Compound & Case & Functional & Remark & Core-level Ru 3d5/2 binding energy (from the Fermi level, calibrated to one measured line) [eV] & Core-level Ru 3d5/2 binding-energy shift (relative to the substrate's own line) [eV] & Initial-state part of the Ru 3d5/2 shift (relative to the substrate's own line) [eV] & Final-state (screening) part of the Ru 3d5/2 shift (relative to the substrate's own line) [eV] \\
\hline
pristine ruthenium (0001) substrate & surface Ru atom (bonded to 9 Ru, and to I of the adsorbate; level with the adsorbate-free surface's top heavy atom; one of 5 alike) beside reacted SiH2I2 (split into Si (on Ru), 2 × H (on Ru) and 2 × I (on Ru)), coverage 0.99 per nm² & r2SCAN ΔSCF on r2SCAN+rVV10 geometries & its lab check passed, but had no case like this; other products may be lower & 279.68 & -0.31 & -0.27 & -0.04 \\